Calculated properties

With r2SCAN+rVV10, we obtain for CoCr2O4(110)/monoclinic Al2O3(100), lattice match 2 a work of separation of 0.991 J/m², a shortest distance across of 1.96 Å and an interface dipole of -0.625 eV.
With r2SCAN, we obtain for the (010) fergusonite yttrium niobate surface (C2/c) an ionization energy of 7.76 eV.
Calculations on LaCuOS(001)/TlBr(100) with r2SCAN+rVV10 yield a work of separation of 0.724 J/m², a shortest distance across of 2.58 Å and an interface dipole of 1.04 eV.
With r2SCAN+rVV10, we obtain for R-3 Pd20Te7(11-20) on Pnma TiSi(210) a work of separation of 2.70 J/m², a shortest distance across of 2.30 Å and a contact potential of 0.425 eV.
With HSE06, we obtain for CdGa4As4S (R3m) a calculated least direct gap of 1.33 eV.
Calculations on P21/m Zn3Mo2O9(001) on Pnma YF3(101) with r2SCAN+rVV10 yield a work of separation of 0.844 J/m², a shortest distance across of 2.01 Å and an interface dipole of 0.762 eV.
Calculations on Li(110)/Pd2Si(10-10), lattice match 3 with r2SCAN+rVV10 yield a work of separation of 2.37 J/m², a shortest distance across of 2.52 Å and a contact potential of -1.42 eV.
Calculations on a film of Sb2AsS2(20-1) on orthorhombic BaTiO3(010) with r2SCAN+rVV10 with HSE06 band edges yield a valence offset (film less substrate) of 2.99 eV and a conduction offset (film less substrate) of 0.0815 eV.